PBEsol run on Ga₄C₃ (R-3m) (remark: doubtful: the gap is so narrow that the bands may be inverted) finished: hole mass (harmonic mean over directions) = 0.365 m_e
LAK run on ScSbSe₃ (P2₁/m), +0.8% (001) biaxial strain finished: hole mass (harmonic mean over directions) = 0.607 m_e